First-principles data

With LAK on r²SCAN geometries, we obtain for BN in the cubic F-43m structure with 1.56% of the B atoms replaced by Be (1.3×10²¹ cm⁻³) (periodically repeated neutral dopants, lattice constants fixed at the undoped r2SCAN values, no SOC) (remark: not checked against measurements) a Fermi level depth below the valence band maximum (undoped host, rigid-band approximation, same hole concentration) of 0.207 eV and a rigid-band density of states at the Fermi level of the undoped host at the same hole concentration of 9.7e+21 per eV per cm³.